DFT results

crystal; space group; case; theory; remark; result
periclase (magnesium monoxide); -; (N_O–N_O) defect complex, charge +3, C2v symmetry, local vibrational mode: the 2nd highest of 2, an asymmetric Mg-N-Mg stretch; r2SCAN; -; "share of the mode's kinetic energy (on the other of the defect's two N) 0.42; share of the mode's kinetic energy (on a Mg 1.96 Å from the defect's N, the higher in share of 2 such) 0.20; share of the mode's kinetic energy (on a Mg 1.96 Å from the defect's N, the lower in share of 2 such) 0.20; share of the mode's kinetic energy (on a nearby O) 0.06; angle of the motion from a ⟨110⟩ direction (for the other of the defect's two N) 0 degrees"
hexagonal gallium mononitride; -; (Sn_Ga–Fᵢ) defect complex, charge 0, Cs symmetry, local vibrational mode: the highest of 6, mostly of atoms other than the defect's F; r2SCAN; -; "share of the mode's kinetic energy (on an N 2.29 Å from the defect's F) 0.46; share of the mode's kinetic energy (on an N 2.30 Å from the defect's F) 0.36; share of the mode's kinetic energy (on the defect's F) 0.06; share of the mode's kinetic energy (on an N 2.35 Å from the defect's F) 0.04"
4H-carborundum; -; (B_Si–O_C) defect complex, 4H polytype, charge +1, Cs symmetry, local vibrational mode: the 2nd highest of 2, mostly of atoms other than the defect's B and O, in a phonon gap; r2SCAN; -; "share of the mode's kinetic energy (on a C 1.64 Å from the defect's B, the higher in share of 2 such) 0.33; share of the mode's kinetic energy (on a C 1.63 Å from the defect's B) 0.11; share of the mode's kinetic energy (on a C 1.64 Å from the defect's B, the lower in share of 2 such) 0.10; share of the mode's kinetic energy (on the defect's B) 0.05; share of the mode's kinetic energy (on a nearby C, the higher in share of 2 such) 0.04; share of the mode's kinetic energy (on a nearby C, the lower in share of 2 such) 0.03"
cubic gallium monoarsenide; -; (O_As–O_As) defect complex, charge +2, C2v symmetry, local vibrational mode: the 5th highest of 6, shared by the defect's O and O; r2SCAN; -; "share of the mode's kinetic energy (on the other of the defect's two O) 0.38; share of the mode's kinetic energy (on one of the defect's two O) 0.37; share of the mode's kinetic energy (on a Ga 2.02 Å from the defect's O, the higher in share of 2 such) 0.03; share of the mode's kinetic energy (on a Ga 2.02 Å from the defect's O, the lower in share of 2 such) 0.03; share of the mode's kinetic energy (on a Ga 2.03 Å from the defect's O, the higher in share of 2 such) 0.03; share of the mode's kinetic energy (on a Ga 2.03 Å from the defect's O, the lower in share of 2 such) 0.03"
tungstenite (tungsten(IV) sulfide); P6₃/mmc; (Cl_S–Hᵢ) defect complex, 2H polytype, at the measured lattice, charge -1, Cs symmetry, local vibrational mode: the highest of 5, mainly a stretch of W-H; r2SCAN; -; "share of the mode's kinetic energy (on the defect's H) 0.99; angle of the motion from the c axis (for the defect's H) 74 degrees"
molybdenite (moly disulfide); P6₃/mmc; (O_S–Ti_Mo) defect complex, 2H polytype, at the measured lattice, charge -1, Cs symmetry, local vibrational mode: the highest of 3; r2SCAN; -; "share of the mode's kinetic energy (on the defect's O) 0.82; share of the mode's kinetic energy (on a nearby S) 0.05; share of the mode's kinetic energy (on a Mo 2.05 Å from the defect's O, the higher in share of 2 such) 0.04; share of the mode's kinetic energy (on a Mo 2.05 Å from the defect's O, the lower in share of 2 such) 0.04; share of the mode's kinetic energy (on a Ti 2.00 Å from the defect's O) 0.03; angle of the motion from the c axis (for the defect's O) 11 degrees"
zinc-blende indium monophosphide; F4̄3m; (Be_In–Si_In) defect complex, charge 0, Cs symmetry, local vibrational mode: the highest of 12 found about its light atoms; r2SCAN; "further local modes may be missing; the cell may be too small"; "share of the mode's kinetic energy (on the defect's Be) 0.83; share of the mode's kinetic energy (on a P 2.24 Å from the defect's Be, the higher in share of 2 such) 0.08; share of the mode's kinetic energy (on a P 2.24 Å from the defect's Be, the lower in share of 2 such) 0.08; angle of the motion from a ⟨110⟩ direction (for the defect's Be) 0 degrees"
2H-tungsten(IV) selenide; P6₃/mmc; (O_Se–Ta_W) defect complex, 2H polytype, at the measured lattice, charge -1, Cs symmetry, local vibrational mode: the highest of 4; r2SCAN; -; "share of the mode's kinetic energy (on the defect's O) 0.94; angle of the motion from the c axis (for the defect's O) 2 degrees"
wurtzite AlN; P63mc; interstitial N, charge +3, Cs symmetry, local vibrational mode: the only one, mainly a stretch of N-N; r2SCAN; -; "share of the mode's kinetic energy (on an N 1.13 Å from the defect's N) 0.52; share of the mode's kinetic energy (on the defect's N) 0.48; angle of the motion from the c axis (for the defect's N) 59 degrees"
bixbyite diindium trioxide; Ia3̄; (Oᵢ–Oᵢ) defect complex, charge -2, C1 symmetry, local vibrational mode: the highest of 5, mainly a stretch of O-O; r2SCAN; -; "share of the mode's kinetic energy (on the defect's O nearest to O) 0.50; share of the mode's kinetic energy (on an O 1.50 Å from the defect's O) 0.50; angle of the motion from a ⟨110⟩ direction (for the defect's O nearest to O) 17 degrees"
rhombohedral lanthanum aluminium oxide; R3̄c; N_O center, charge +3, C1 symmetry, local vibrational mode: the 3rd highest of 3 found about its light atoms; r2SCAN; may lie within the host's longitudinal optical band; "share of the mode's kinetic energy (on the defect's N) 0.31; share of the mode's kinetic energy (on an O 1.46 Å from the defect's N) 0.14; share of the mode's kinetic energy (on an Al 1.83 Å from the defect's N) 0.09; share of the mode's kinetic energy (on a nearby O) 0.04; angle of the motion from the c axis (for the defect's N) 54 degrees"
zinc-blende GaP; F-43m; Be on Ga's site, charge -1, Td symmetry, local vibrational mode: the 2nd highest of 3, mostly of atoms other than the defect's Be, in a phonon gap; r2SCAN; -; "share of the mode's kinetic energy (on a P 2.22 Å from the defect's Be, the highest in share of 4 such) 0.17; share of the mode's kinetic energy (on a P 2.22 Å from the defect's Be, the 2nd highest in share of 4 such) 0.13; share of the mode's kinetic energy (on a P 2.22 Å from the defect's Be, the 3rd highest in share of 4 such) 0.12; share of the mode's kinetic energy (on a P 2.22 Å from the defect's Be, the 4th highest in share of 4 such) 0.09"
monoclinic hafnium(IV) oxide; P2₁/c; (N_O–S_O) defect complex, charge +1, at a 3-fold site of O, C1 symmetry, local vibrational mode: the only one; r2SCAN; may lie within the host's longitudinal optical band; "share of the mode's kinetic energy (on the defect's N) 0.79; share of the mode's kinetic energy (on the defect's S) 0.10"
wurtzite zinc monoxide; P6₃mc; (Ag_Zn–Al_Zn) defect complex, charge +1, C1 symmetry, local vibrational mode: the 6th highest of 8, in a phonon gap; r2SCAN; -; "share of the mode's kinetic energy (on the defect's Al) 0.31; share of the mode's kinetic energy (on an O 1.80 Å from the defect's Al, the higher in share of 2 such) 0.13; share of the mode's kinetic energy (on an O 1.75 Å from the defect's Al) 0.10; share of the mode's kinetic energy (on a nearby Zn) 0.07; share of the mode's kinetic energy (on an O 1.79 Å from the defect's Al) 0.06; share of the mode's kinetic energy (on an O 1.80 Å from the defect's Al, the lower in share of 2 such) 0.06"
α-quartz GeO2; P3121; P on Ge's site next to Y on Ge's site, charge 0, C1 symmetry, local vibrational mode: the 2nd highest of 9, mainly a stretch of O-P; r2SCAN; -; "share of the mode's kinetic energy (on an O 1.54 Å from the defect's P) 0.66; share of the mode's kinetic energy (on the defect's P) 0.21; share of the mode's kinetic energy (on an O 1.49 Å from the defect's P) 0.05; angle of the motion from the c axis (for the defect's P) 75 degrees"
cubic zinc telluride; -; (Cl_Te–P_Te) defect complex, charge 0, Cs symmetry, local vibrational mode: the 7th highest of 9, mostly of atoms other than the defect's P and Cl, in a phonon gap; r2SCAN; -; "share of the mode's kinetic energy (on a Zn 2.56 Å from the defect's Cl) 0.03; share of the mode's kinetic energy (on a Zn 2.61 Å from the defect's Cl) 0.02"
cubic Y2O3; Ia-3; interstitial O, charge 0, C1 symmetry, local vibrational mode: the only one, mainly a stretch of O-O; r2SCAN; -; "share of the mode's kinetic energy (on an O 1.48 Å from the defect's O) 0.59; share of the mode's kinetic energy (on the defect's O) 0.40; angle of the motion from a ⟨110⟩ direction (for the defect's O) 10 degrees"
α-aluminum(III) oxide; -; (N_O–V_Al) defect complex, charge -3, C1 symmetry, local vibrational mode: the only one; r2SCAN; may lie within the host's longitudinal optical band; "share of the mode's kinetic energy (on the defect's N) 0.71; share of the mode's kinetic energy (on an Al 1.83 Å from the defect's N, the higher in share of 2 such) 0.10; share of the mode's kinetic energy (on an Al 1.83 Å from the defect's N, the lower in share of 2 such) 0.07; angle of the motion from the c axis (for the defect's N) 52 degrees"
beta-gallium sesquioxide; C2/m; (C_O–Si_Ga) defect complex, charge 0, at a 3-fold site of O and a 4-fold site of Ga, C1 symmetry, local vibrational mode: the 4th highest of 4; r2SCAN; may lie within the host's longitudinal optical band; "share of the mode's kinetic energy (on an O 1.67 Å from the defect's Si, the higher in share of 2 such) 0.39; share of the mode's kinetic energy (on the defect's Si) 0.24; share of the mode's kinetic energy (on an O 1.67 Å from the defect's Si, the lower in share of 2 such) 0.12; share of the mode's kinetic energy (on the defect's C) 0.09; share of the mode's kinetic energy (on an O 1.69 Å from the defect's Si) 0.02"
hafnium(IV) silicate (HfSiO₄); I4₁/amd; (N_O–V_O) defect complex, charge +3, C1 symmetry, local vibrational mode: the 2nd highest of 2, in a phonon gap; r2SCAN; -; "share of the mode's kinetic energy (on the defect's N) 0.66; share of the mode's kinetic energy (on a Si 1.81 Å from the defect's N) 0.14; share of the mode's kinetic energy (on an O 1.57 Å from the defect's N) 0.11; angle of the motion from the c axis (for the defect's N) 76 degrees"
diamond-cubic germanium; Fd3̄m; (Al_Ge–N_Ge) defect complex, at the measured lattice, charge 0, C3v symmetry, local vibrational mode: the highest of 4, shared by the defect's N and Al; r2SCAN; -; "share of the mode's kinetic energy (on the defect's N) 0.81; share of the mode's kinetic energy (on the defect's Al) 0.17; angle of the motion from a ⟨111⟩ direction (for the defect's N) 0 degrees"
C; Fd-3m; Al on C's site next to O on C's site, charge -2, C1 symmetry, local vibrational mode: the only one, mainly a stretch of C-O; r2SCAN; -; "share of the mode's kinetic energy (on a C 1.28 Å from the defect's O) 0.48; share of the mode's kinetic energy (on the defect's O) 0.47; angle of the motion from a ⟨111⟩ direction (for the defect's O) 7 degrees"
HfZrO4; Pc; C on O's site next to N on O's site, polar orthorhombic phase, Hf and Zr in alternate (001) planes, charge +3, at a 4-fold site of O and a 3-fold site of O, C1 symmetry, local vibrational mode: the 2nd highest of 3, mainly a stretch of O-C; r2SCAN; the structure may be metastable in r2SCAN; "share of the mode's kinetic energy (on the defect's C) 0.69; share of the mode's kinetic energy (on an O 1.37 Å from the defect's C) 0.27; share of the mode's kinetic energy (on the defect's N) 0.02"
rutile tin(IV) oxide; P4₂/mnm; (N_O–Zn_Sn) defect complex, charge +3, C1 symmetry, local vibrational mode: the highest of 3; r2SCAN; -; "share of the mode's kinetic energy (on the defect's N) 0.52; share of the mode's kinetic energy (on an O 1.26 Å from the defect's N) 0.31; share of the mode's kinetic energy (on an O 1.27 Å from the defect's N) 0.17; angle of the motion from the c axis (for the defect's N) 44 degrees"